orthorhombic AgTlS (Pnma) | r2SCAN | RMS atomic displacement (Tl, a axis, 298 K): 0.175 Å | r.m.s. amplitude of vibration of thallium parallel to the b axis at 298 K: 0.187 Å | rms vibrational amplitude of thallium in the c direction at 298 K: 0.167 Å | RMS atomic displacement (Ag, a axis, 298 K): 0.213 Å | r.m.s. amplitude of vibration of silver parallel to the b axis at 298 K: 0.157 Å | rms vibrational amplitude of silver in the c direction at 298 K: 0.168 Å
RbLi(NH2)2 (Pnma) | r2SCAN+rVV10 | RMS atomic displacement (Rb, a axis, 298 K): 0.140 Å | r.m.s. amplitude of vibration of rubidium parallel to the b axis at 298 K: 0.132 Å | rms vibrational amplitude of rubidium in the c direction at 298 K: 0.160 Å | RMS atomic displacement (Li, a axis, 298 K): 0.138 Å | r.m.s. amplitude of vibration of lithium parallel to the b axis at 298 K: 0.129 Å | rms vibrational amplitude of lithium in the c direction at 298 K: 0.129 Å